Computed values

According to r2SCAN, CaPdCuZn in R3m has an E_f of -0.41 eV/atom.
At the r2SCAN level, TbPdTl intermetallic in P-62m shows an E_f of -0.74 eV/atom.
According to r2SCAN+rVV10, Ba4SbSe2Br in I4/mmm has an E_f of -2.08 eV/atom.
According to r2SCAN+rVV10, Ce2PICl in P3m1 has an E_f of -1.97 eV/atom.
According to r2SCAN, PdCu4Al5 intermetallic in P4/mmm has an E_f of -0.33 eV/atom.
At the r2SCAN level, BaMgRuGa2 intermetallic in P4/mmm shows an E_f of -0.43 eV/atom.
According to r2SCAN, Y3PdSn3 intermetallic in C2/m has an E_f of -0.90 eV/atom.
At the r2SCAN+rVV10 level, cesium sodium mercury bromide (CsNaHg2Br6) in R-3 shows an E_f of -1.07 eV/atom.
At the r2SCAN level, PdSb2 in Pa-3 shows an E_f of -0.34 eV/atom.
At the r2SCAN+rVV10 level, cubic molybdenum(VI) fluoride in Im-3m shows an E_f of -2.66 eV/atom.
At the r2SCAN level, OsRbO4F in C2/m shows an E_f of -1.56 eV/atom.
At the r2SCAN level, Sc3Pt3Zn2 intermetallic in P63/mcm shows an E_f of -1.00 eV/atom.
At the r2SCAN level, CsPuP2O8 in P-3 shows an E_f of -2.61 eV/atom.
According to r2SCAN, Y6GeSe3S2 in C2/m has an E_f of -2.01 eV/atom.
At the r2SCAN level, Sr2Pd3AgIn4 intermetallic in P-4m2 shows an E_f of -0.59 eV/atom.
According to r2SCAN+U+rVV10, potassium lithium titanium bromide (K2LiTiBr6) in P21/c has an E_f of -1.73 eV/atom.
At the r2SCAN+rVV10 level, iron telluride (Fe3Te2) in Ibam shows an E_f of -0.01 eV/atom.
At the r2SCAN level, erbium aluminum germanide (ErAlGe) in Cmcm shows an E_f of -0.72 eV/atom.
At the r2SCAN+U level, magnesium zinc iron oxide (Mg6ZnFeO8) in Cmmm shows an E_f of -2.66 eV/atom.
At the r2SCAN+rVV10 level, calcium tin bromide (Ca2SnBr6) in R-3m shows an E_f of -1.79 eV/atom.
According to r2SCAN, filled skutterudite Os4LaP12 has an E_f of -0.71 eV/atom.
At the r2SCAN level, scandium ruthenium carbide (Sc3RuC3) in Cmcm shows an E_f of -0.53 eV/atom.
According to r2SCAN, Fe2GdAsN in Cmcm has an E_f of -0.79 eV/atom.
At the r2SCAN level, sodium actinium beryllium hydride (NaAcBe2H8) in P-3 shows an E_f of -0.38 eV/atom.
According to r2SCAN, thallium gallium chromium oxide (TlGaCr2O8) in P-3m1 has an E_f of -1.77 eV/atom.
At the r2SCAN+rVV10 level, potassium samarium yttrium sulfide (K2SmYS4) in P2/m shows an E_f of -2.19 eV/atom.
At the r2SCAN level, ZrCu6In6 intermetallic in Immm shows an E_f of -0.13 eV/atom.
At the r2SCAN level, Mg5Au4Zn2 intermetallic in C2/m shows an E_f of -0.40 eV/atom.
According to r2SCAN, FePd7 intermetallic in I4/mmm has an E_f of -0.11 eV/atom.
At the r2SCAN level, CaIrCuGe2 in I-4m2 shows an E_f of -0.50 eV/atom.
According to r2SCAN+rVV10, C12H16CdK2N12O16 in C2/m has an E_f of -0.88 eV/atom.
At the r2SCAN level, Ti6MnSn2 intermetallic in P-62m shows an E_f of -0.26 eV/atom.